DFT results

tetragonal LaYZr$_2$ [P4mm] by r2SCAN meta-GGA → Zr–Zr nearest-neighbor distance 3.03 Å, shortest Y–Zr bond length 3.17 Å, shortest La–Zr bond length 3.31 Å
monoclinic Tl$_3$Np$_2$PuSe$_6$ [C2/m] by r2SCAN+rVV10 → shortest Np–Se bond length 2.93 Å, shortest Pu–Se bond length 2.93 Å, shortest Tl–Se bond length 3.30 Å
monoclinic K$_3$PrAc$_2$Se$_6$ [C2/m] by r2SCAN+rVV10 → shortest Pr–Se bond length 3.01 Å, shortest Ac–Se bond length 3.10 Å, shortest K–Se bond length 3.31 Å
monoclinic TlCaTiBr$_6$ [C2/c] by r2SCAN+U+rVV10 → shortest Ti–Br bond length 2.59 Å, shortest Ca–Br bond length 2.86 Å, shortest Tl–Br bond length 3.24 Å
YNi2Ge [P63/mmc] by r2SCAN meta-GGA → shortest Ni–Ge bond length 2.40 Å, shortest Y–Ni bond length 2.81 Å
CaAg2PuCl8 [P2/m] by r2SCAN+rVV10 → shortest Pu–Cl bond length 2.61 Å, shortest Ag–Cl bond length 2.62 Å, shortest Ca–Cl bond length 2.64 Å
Ni7AlSn2As2 [I4/mmm] by r2SCAN meta-GGA → shortest Ni–As bond length 2.30 Å, shortest Ni–Al bond length 2.50 Å, shortest Ni–Sn bond length 2.57 Å
monoclinic BaCuZn [C2/m] by r2SCAN meta-GGA → shortest Cu–Zn bond length 2.52 Å, shortest Ba–Cu bond length 3.23 Å
monoclinic Pd$_2$Se$_3$ [C2/m] by r2SCAN meta-GGA → shortest Pd–Se bond length 2.48 Å
triclinic KNpH$_2$Cl$_8$ [P$\bar{1}$] by r2SCAN+rVV10 → shortest H–Cl bond length 1.30 Å, shortest Np–Cl bond length 2.50 Å, shortest K–Cl bond length 3.22 Å
Ta4Nb3Mo4 [C2/m] by r2SCAN meta-GGA → shortest Nb–Mo bond length 2.75 Å, shortest Ta–Mo bond length 2.76 Å
triclinic K$_7$Cu$_3$O$_8$ [P$\bar{1}$] by r2SCAN meta-GGA → shortest Cu–O bond length 1.81 Å, shortest K–O bond length 2.48 Å
C20H10Cl6O2 [P-1] by r2SCAN+rVV10 → shortest C–H bond length 1.08 Å, shortest C–O bond length 1.21 Å, C–C nearest-neighbor distance 1.36 Å, shortest C–Cl bond length 1.69 Å
orthorhombic Mn$_2$ZnN [Cmcm] by r2SCAN meta-GGA → shortest Mn–N bond length 1.97 Å, shortest Mn–Zn bond length 2.70 Å
tetragonal CaPtAuAl$_2$ [I4mm] by r2SCAN meta-GGA → shortest Pt–Al bond length 2.48 Å, shortest Au–Al bond length 2.60 Å, shortest Ca–Au bond length 3.22 Å
Br8 In2 Tl1 U1 [P2/m, #10] by r2SCAN+rVV10 → shortest U–Br bond length 2.78 Å, shortest In–Br bond length 2.86 Å, shortest Tl–Br bond length 3.21 Å
Cs2B12Cl12 [R-3] by r2SCAN meta-GGA → B–B nearest-neighbor distance 1.78 Å, shortest B–Cl bond length 1.79 Å, shortest Cs–Cl bond length 3.62 Å
C16H14Br2S2 [P1] by r2SCAN+rVV10 → shortest C–H bond length 1.08 Å, C–C nearest-neighbor distance 1.38 Å, shortest C–S bond length 1.82 Å, shortest C–Br bond length 1.90 Å
orthorhombic CoNi$_{14}$Pd [Amm2] by r2SCAN meta-GGA → Ni–Ni nearest-neighbor distance 2.44 Å, shortest Co–Ni bond length 2.47 Å, shortest Ni–Pd bond length 2.49 Å
triclinic C$_{14}$H$_{18}$N$_2$O$_5$ [P$\bar{1}$] by r2SCAN+rVV10 → shortest H–O bond length 0.98 Å, shortest H–N bond length 1.02 Å, shortest C–H bond length 1.08 Å, shortest C–O bond length 1.23 Å, C–C nearest-neighbor distance 1.36 Å
triclinic MgNiZn$_3$ [P1] by r2SCAN meta-GGA → shortest Ni–Zn bond length 2.39 Å, Zn–Zn nearest-neighbor distance 2.44 Å, shortest Mg–Ni bond length 2.65 Å, shortest Mg–Zn bond length 2.67 Å
tetragonal Na$_2$BeGeS$_4$ [I$\bar{4}$] by r2SCAN meta-GGA → shortest Be–S bond length 2.12 Å, shortest Ge–S bond length 2.23 Å, shortest Na–S bond length 2.76 Å
tetragonal Ca$_2$La$_2$In$_2$N [I4$_1$/amd] by r2SCAN meta-GGA → shortest Ca–N bond length 2.42 Å, shortest La–N bond length 2.56 Å, In–In nearest-neighbor distance 3.33 Å
orthorhombic Sm$_3$Si$_2$O$_8$Cl [Pnma] by r2SCAN meta-GGA → shortest Si–O bond length 1.61 Å, shortest Sm–O bond length 2.28 Å, shortest Sm–Cl bond length 2.85 Å
monoclinic Hf$_3$Ir$_7$Si$_4$ [C2/m] by r2SCAN meta-GGA → shortest Ir–Si bond length 2.30 Å, shortest Hf–Si bond length 2.76 Å, shortest Hf–Ir bond length 2.84 Å
Mg2Ni2Sn [Immm] by r2SCAN meta-GGA → Ni–Ni nearest-neighbor distance 2.37 Å, shortest Ni–Sn bond length 2.51 Å, shortest Mg–Ni bond length 2.74 Å
orthorhombic Ti$_2$RuPt$_5$ [Pbam] by r2SCAN meta-GGA → shortest Ti–Ru bond length 2.68 Å, shortest Ti–Pt bond length 2.69 Å, Pt–Pt nearest-neighbor distance 2.73 Å
Sr2CaLaTe4 [P2/m] by r2SCAN+rVV10 → shortest Ca–Te bond length 3.20 Å, shortest La–Te bond length 3.24 Å, shortest Sr–Te bond length 3.28 Å
monoclinic TlCuScCl$_6$ [C2] by r2SCAN+U+rVV10 → shortest Cu–Cl bond length 2.29 Å, shortest Sc–Cl bond length 2.41 Å, shortest Tl–Cl bond length 3.12 Å
Cs2Co(SO4)2·6H2O [P21/c] by r2SCAN+U → shortest H–O bond length 0.98 Å, shortest S–O bond length 1.48 Å, shortest Co–O bond length 2.08 Å, shortest Cs–O bond length 3.06 Å
monoclinic Ba$_4$RhI$_4$ [C2/m] by r2SCAN+rVV10 → shortest Ba–Rh bond length 2.93 Å, shortest Ba–I bond length 3.48 Å
MgTaNi2 [P4/mmm] by r2SCAN meta-GGA → shortest Ta–Ni bond length 2.64 Å, shortest Mg–Ni bond length 2.65 Å